DFT results

unsupported 5-cation-layer HfO2 (111) slab cleaved from the monoclinic P21/c phase, ε_∥ = +1.5% (biaxial), no surface passivation by r2SCAN+rVV10 (remark: not checked against measurements; the k-mesh can miss a band edge) => ionisation potential averaged over the two faces 7.09 eV, electron affinity E_vac − E_C (avg. of both sides) 2.57 eV, computed band gap E_g (counting any surface states) 4.52 eV
erbium-doped ZrO2 in the polar Pca2_1 phase, Er on 6.25% of cation sites with compensating V_O on 1.56% of O sites, zero stress, one Zr30Er2O63 SQS supercell, coherent switching, oxygen moving across the cation planes, Pbcm pathway by DFT (LDA) (remark: the same calculation in r2SCAN+rVV10 missed its lab check; real films switch at far lower fields) => intrinsic E_c from the steepest slope of the path (forward) 16.2 MV/cm, intrinsic switching field from the maximum slope of the energy path, backward 14.7 MV/cm